| compound | space group | functional | result |
|---|---|---|---|
| SnSrO2 | Cmc2_1, no. 36 | rVV10 | calculated band-gap energy 0.98 eV |
| Sn2CdMgO4 | Pm, no. 6 | MACE-MPA-0+D3(BJ) (machine-learned potential) | lowest Γ-point phonon frequency excluding acoustic modes (imaginary reported as negative) 69.03 cm⁻¹ |
| Ni2CuAgO4 | P6_3/mmc, no. 194 | PBE+U | a 3.005 Å; length of lattice vector c 23.59 Å |
| YInGeMoS8 | I-4m2, no. 119 | PET-MAD-S 1.6 (machine-learned potential) | heat of formation -0.75 eV atom⁻¹ |